A surface Cu atom (bonded to 6 Cu, and to 2 O of the adsorbate; 1.0 Å above the adsorbate-free surface's top heavy atom) beside the adsorbed product of the step O2 → O* + O* (O2 dissociates at its O-O bond) on bare Cu(111) surface (coverage 1.14 per nm²) was studied in PBEsol ΔSCF on r2SCAN+rVV10 geometries (remark: the product may have lower forms), where its EB(Cu 2p3/2) (EF = 0, calibrated to one experimental line) equals 932.21 eV and its binding energy offset of the copper 2p3/2 photoemission peak from the substrate's own peak equals -0.60 eV.